DFT results

- tetragonal NiRuIr<sub>6</sub> [P4/mmm]: DFT (r2SCAN) 11 component of the elastic stiffness tensor in Voigt notation 567 GPa, 12 component of the elastic stiffness tensor in Voigt notation 233 GPa, 13 component of the elastic stiffness tensor in Voigt notation 234 GPa, 33 component of the elastic stiffness tensor in Voigt notation 560 GPa, 44 component of the elastic stiffness tensor in Voigt notation 238 GPa, 66 component of the elastic stiffness tensor in Voigt notation 267 GPa
- double perovskite tricalcium tungstate: DFT (r2SCAN) 44 component of the elastic stiffness tensor in Voigt notation 74.2 GPa, 55 component of the elastic stiffness tensor in Voigt notation 62.4 GPa, 66 component of the elastic stiffness tensor in Voigt notation 72.9 GPa, 15 component of the elastic stiffness tensor in Voigt notation -0.4 GPa, 25 component of the elastic stiffness tensor in Voigt notation -16.4 GPa, 35 component of the elastic stiffness tensor in Voigt notation 20.3 GPa
- rhombohedral LaSb<sub>5</sub>O<sub>12</sub> [R-3m]: DFT (r2SCAN) 11 component of the elastic stiffness tensor in Voigt notation 229 GPa, 12 component of the elastic stiffness tensor in Voigt notation 65.7 GPa, 13 component of the elastic stiffness tensor in Voigt notation 44.7 GPa, 33 component of the elastic stiffness tensor in Voigt notation 128 GPa, 44 component of the elastic stiffness tensor in Voigt notation 47.2 GPa, 14 component of the elastic stiffness tensor in Voigt notation 1.0 GPa
- rhombohedral Rh<sub>3</sub>In<sub>2</sub>Sn<sub>2</sub> [R-3m]: DFT (r2SCAN) 11 component of the elastic stiffness tensor in Voigt notation 209 GPa, 12 component of the elastic stiffness tensor in Voigt notation 106 GPa, 13 component of the elastic stiffness tensor in Voigt notation 99.9 GPa, 33 component of the elastic stiffness tensor in Voigt notation 190 GPa, 44 component of the elastic stiffness tensor in Voigt notation 55.6 GPa, 14 component of the elastic stiffness tensor in Voigt notation 11.3 GPa
- monoclinic C<sub>8</sub>H<sub>20</sub>Cl<sub>4</sub>N<sub>2</sub>Pb [P2<sub>1</sub>/c]: r2SCAN+rVV10 44 component of the elastic stiffness tensor in Voigt notation 7.8 GPa, 55 component of the elastic stiffness tensor in Voigt notation 9.0 GPa, 66 component of the elastic stiffness tensor in Voigt notation 3.5 GPa, 15 component of the elastic stiffness tensor in Voigt notation -2.7 GPa, 25 component of the elastic stiffness tensor in Voigt notation -4.4 GPa, 35 component of the elastic stiffness tensor in Voigt notation -1.2 GPa
- tetragonal MgMnRu<sub>2</sub>C [P4/mmm]: DFT (r2SCAN) 11 component of the elastic stiffness tensor in Voigt notation 417 GPa, 12 component of the elastic stiffness tensor in Voigt notation 116 GPa, 13 component of the elastic stiffness tensor in Voigt notation 82.0 GPa, 33 component of the elastic stiffness tensor in Voigt notation 302 GPa, 44 component of the elastic stiffness tensor in Voigt notation 69.5 GPa, 66 component of the elastic stiffness tensor in Voigt notation 118 GPa
- orthorhombic Y<sub>3</sub>As<sub>2</sub>S [Immm]: DFT (r2SCAN) 44 component of the elastic stiffness tensor in Voigt notation 44.7 GPa, 55 component of the elastic stiffness tensor in Voigt notation 86.9 GPa, 66 component of the elastic stiffness tensor in Voigt notation 45.8 GPa
- ZnFeSi2O6 [C2/c]: r2SCAN+U 46 component of the elastic stiffness tensor in Voigt notation 3.1 GPa